Computed values

r2SCAN predicts that a free-standing 1.33 nm diameter [010] nanowire of IrSi (Pnma) (32 atoms per repeat, as Ir16Si16) (remark: not checked against measurements) has an excess energy with respect to bulk at 0 K of 0.656 eV per atom and an excess energy per unit nominal surface area at 0 K of 2.47 J/m2.

RPBE on rescaled r²SCAN geometries predicts that a freestanding 0.21 nm (11-20) film of Al3Ir (P6_3/mmc) (1 atomic layer) (remark: not checked against measurements; partly reconstructed from the ideal cut) has an excess energy with respect to bulk at 0 K of 1.203 eV per atom and an excess energy per unit nominal surface area at 0 K of 1.32 J/m2.

r2SCAN predicts that a freestanding 1.03 nm (100) film of osmium monosilicide (Pm-3m) (7 atomic layers, both faces Si-terminated) (remark: not checked against measurements; magnetic here, unlike the bulk, perhaps spuriously) has an E − E_bulk per atom (0 K, μ of excess atoms set to that of diamond-cubic Si) of 0.358 eV per atom and an excess energy per unit nominal surface area at 0 K with diamond-structure silicon as the reference for surplus atoms of 2.33 J/m2.

PBEsol on rescaled r²SCAN geometries gives a freestanding 0.42 nm (10-10) film of Al3Ni2 (P-3m1) (4 atomic layers, both faces Al-terminated) (remark: not checked against measurements) an energy per atom relative to the bulk crystal at 0 K (excess atoms referenced to Al metal) of 0.636 eV per atom and an E_excess/A_nominal at 0 K (surplus atoms vs. metallic Al) of 1.57 J/m2.

RPBE on rescaled r²SCAN geometries predicts that a freestanding 2.33 nm (110) film of AlOs (Pm-3m) (11 atomic layers) (remark: not checked against measurements) has an excess energy with respect to bulk at 0 K of 0.165 eV per atom and an excess energy per unit nominal surface area at 0 K of 2.24 J/m2.

r2SCAN predicts that a free-standing 0.63 nm diameter [111] nanowire of Nb3Al (Pm-3n) (16 atoms per repeat, as Al4Nb12) (remark: not checked against measurements; partly reconstructed from the ideal cut; magnetic here, unlike the bulk, perhaps spuriously) has an excess energy with respect to bulk at 0 K of 1.687 eV per atom and an excess energy per unit nominal surface area at 0 K of 2.42 J/m2.

RPBE on rescaled r²SCAN geometries predicts that a freestanding 1.9 nm (10-10) film of Al3Pt2 (P-3m1) (16 atomic layers, both faces Al-terminated) (remark: not checked against measurements) has an energy per atom relative to the bulk crystal at 0 K (excess atoms referenced to Al metal) of 0.123 eV per atom and an E_excess/A_nominal at 0 K (surplus atoms vs. metallic Al) of 1.15 J/m2.

r2SCAN predicts that a free-standing 3.02 nm thick (111) film of ScAl (Pm-3m) (31 atomic layers, both faces Al-terminated) (remark: not checked against measurements) has an energy per atom relative to the bulk crystal at 0 K (excess atoms referenced to Al metal) of 0.125 eV per atom and an E_excess/A_nominal at 0 K (surplus atoms vs. metallic Al) of 1.58 J/m2.

RPBE on rescaled r²SCAN geometries predicts that a freestanding 0.36 nm (101) film of Al3Os2 (I4/mmm) (6 atomic layers, both faces Al-terminated and cut 0.59 Å above the next Al layer) (remark: not checked against measurements) has an energy per atom relative to the bulk crystal at 0 K (excess atoms referenced to Al metal) of 0.700 eV per atom and an E_excess/A_nominal at 0 K (surplus atoms vs. metallic Al) of 1.46 J/m2.

r2SCAN predicts that a free-standing 0.52 nm thick (010) film of PdSi (Pnma) (3 atomic layers) (remark: not checked against measurements) has an excess energy with respect to bulk at 0 K of 0.492 eV per atom and an excess energy per unit nominal surface area at 0 K of 1.38 J/m2.

RPBE on rescaled PBEsol geometries gives a free-standing 3 nm thick (111) film of Ni (Fm-3m) (15 atomic layers) (remark: not checked against measurements) an excess energy with respect to bulk at 0 K of 0.076 eV per atom and an excess energy per unit nominal surface area at 0 K of 1.68 J/m2.

RPBE on rescaled r²SCAN geometries gives a freestanding 0.59-nm-diameter nanowire oriented along the [100] direction of purple gold (Fm-3m) (9 atoms per repeat, as Al6Au3) (remark: not checked against measurements; partly reconstructed from the ideal cut; run without spin, though it may be magnetic) an excess energy with respect to bulk at 0 K of 0.833 eV per atom and an excess energy per unit nominal surface area at 0 K of 1.05 J/m2.

PBEsol on rescaled r²SCAN geometries predicts that a free-standing 1.54 nm diameter [110] nanowire of Ta (Im-3m) (48 atoms per repeat) (remark: not checked against measurements) has an excess energy with respect to bulk at 0 K of 0.849 eV per atom and an excess energy per unit nominal surface area at 0 K of 2.93 J/m2.

PBEsol on rescaled r²SCAN geometries gives a freestanding 0.48-nm-diameter nanowire oriented along the [110] direction of Al3Hf (I4/mmm) (D022 structure, 6 atoms per repeat, as Al4Hf2) (remark: not checked against measurements; partly reconstructed from the ideal cut) an energy per atom relative to the bulk crystal at 0 K (excess atoms referenced to Hf metal) of 1.754 eV per atom and an E_excess/A_nominal at 0 K (surplus atoms vs. metallic Hf) of 2.01 J/m2.

RPBE on rescaled r²SCAN geometries gives a freestanding 0.83-nm-diameter nanowire oriented along the [2-1-10] direction of tantalum disilicide (P6_222) (18 atoms per repeat, as Ta6Si12) (remark: not checked against measurements; partly reconstructed from the ideal cut) an excess energy with respect to bulk at 0 K of 0.804 eV per atom and an excess energy per unit nominal surface area at 0 K of 1.82 J/m2.

PBEsol on rescaled r²SCAN geometries gives a freestanding 0.37 nm (010) film of dinickel silicide (Pnma) (2 atomic layers) (remark: not checked against measurements) an excess energy with respect to bulk at 0 K of 0.801 eV per atom and an excess energy per unit nominal surface area at 0 K of 2.23 J/m2.

r2SCAN gives a free-standing 0.6 nm diameter [110] nanowire of TaC (Fm-3m) (8 atoms per repeat, as Ta4C4) (remark: not checked against measurements; magnetic here, unlike the bulk, perhaps spuriously) an excess energy with respect to bulk at 0 K of 1.507 eV per atom and an excess energy per unit nominal surface area at 0 K of 3.25 J/m2.

r2SCAN predicts that a freestanding 1.9 nm (10-11) film of rhenium (P6_3/mmc) (18 atomic layers, both faces Re-terminated and cut 0.35 Å above the next layer) (remark: not checked against measurements) has an excess energy with respect to bulk at 0 K of 0.344 eV per atom and an excess energy per unit nominal surface area at 0 K of 3.55 J/m2.

r2SCAN predicts that a freestanding 0.73 nm (110) film of ditantalum silicide (I4/mcm) (7 atomic layers, both faces Ta-terminated and cut 0.75 Å above the next Si layer) (remark: not checked against measurements) has an E − E_bulk per atom (0 K, μ of excess atoms set to that of diamond-cubic Si) of 0.598 eV per atom and an excess energy per unit nominal surface area at 0 K with diamond-structure silicon as the reference for surplus atoms of 2.17 J/m2.